DFT results

Task: estimate the DFT-PBE result for InZnNiP (P3m1) (remark: without LO-TO splitting).
Answer: highest-frequency Γ mode without LO–TO splitting 318 cm-1

Task: estimate the DFT-PBEsol result for Ir3WO8 (C2/m) (+1.5% biaxial strain parallel to (100)).
Answer: cell parameter a 8.907 Å, b-axis lattice constant 6.365 Å, length of lattice vector c 4.586 Å, density ρ 11.35 g cm⁻³, mean NN distance 1.964 Å and shortest center-to-vertex distance in the O coordination polyhedron 1.951 Å

Task: estimate the DFT-PBEsol result for GeZn2PSb (P4mm) (external pressure of 1.5 GPa).
Answer: average DOS within approximately ±0.2 eV of the Fermi level 0.335 states/eV per atom

Task: estimate the optB88-vdW result for WS3 (P-421m) (external pressure of 0.5 GPa).
Answer: calculated smallest valence-to-conduction band gap at the same k-point 1.047 eV

Q: What does DFT-r2SCAN give for LuYO3 (P3m1)?
A: The conduction-band effective mass is 0.81 m₀.

Task: estimate the CHGNet 0.3.0 (machine-learned potential) result for Ru (-1% biaxial strain parallel to (0001)).
Answer: lowest optical phonon frequency at Γ (imaginary shown as negative) 58.22 cm-1

Q: What does PET-OMAD-S (machine-learned potential) give for Tl3CdNa4 (P-4m2) ((100) plane strained biaxially by -3%, remaining dimensions unchanged)?
A: The energy difference ΔE with respect to the unstrained lattice is 8.812 meV per atom and the average in-plane stress (tensile positive) is -2.054 GPa.

Task: estimate the PW91 result for TiCd2SiO6 (Fm-3m).
Answer: ΔEf -2.1 eV per atom